VCu$_{7}$ (Fm-3m); PET-OMat-S (machine-learned potential); volume: 12.3 Å³ per atom
Ag$_{2}$GeSiSe$_{4}$ (Fmm2); HSE; volume: 25.2 Å³ per atom